Compound, Space group, Functional, Result, experiment
Ti2TaMn3, "P4/mmm, No. 123", r2SCAN, magnetisation μ_0M 0.26 T; spin polarisation at the Fermi level -60 %, -
NbP3O9, "Cc, No. 9", r2SCAN, magnetisation μ_0M 0.13 T, -
Sc2Mo, "C2/m, No. 12", r2SCAN, magnetisation μ_0M 0.11 T; spin polarisation at the Fermi level 43 %, -
MnAu4, Immm, r2SCAN, magnetisation μ_0M 0.58 T; spin polarisation at the Fermi level 10 %, "MnAu4 (Ni4Mo type, I4/m): saturation moment per atom = 0.83 μB (0 K, ordered state)"
FeGe2O4, "P4122, No. 91", r2SCAN+U, magnetisation μ_0M 0.56 T, -
SnNbCl6, "C2/m, No. 12", r2SCAN+rVV10, magnetisation μ_0M 0.054 T, -
EuBiW2O9, "Pnma, No. 62", r2SCAN, magnetisation μ_0M 0.38 T, -
CaRuIrGa2, "P4/nmm, No. 129", r2SCAN, magnetisation μ_0M 0.13 T; spin polarisation at the Fermi level -13 %, -
CsPb2CeCl8, P2/m, r2SCAN+U, magnetisation μ_0M 0.028 T, -
Rb2Np2TiS6, "C2/m, No. 12", r2SCAN+rVV10, magnetisation μ_0M 0.30 T; spin polarisation at the Fermi level 100 %, -
NaRhTeO6, "P-31c, No. 163", r2SCAN, magnetisation μ_0M 0.20 T; spin polarisation at the Fermi level -100 %, -
Pu4C2Br5, C2/m, r2SCAN+rVV10, magnetisation μ_0M 0.90 T; spin polarisation at the Fermi level 100 %, -
FeCo2Al4, "I4/mmm, No. 139", r2SCAN, magnetisation μ_0M 0.028 T; spin polarisation at the Fermi level -48 %, -
Fe6CoPd5, "Immm, No. 71", r2SCAN, magnetisation μ_0M 1.60 T; spin polarisation at the Fermi level -66 %, -
ScMgGe, "P-62m, No. 189", r2SCAN, magnetisation μ_0M 0.19 T; spin polarisation at the Fermi level 41 %, -
PuBr2Cl4, "C2/m, No. 12", r2SCAN+rVV10, magnetisation μ_0M 0.22 T, -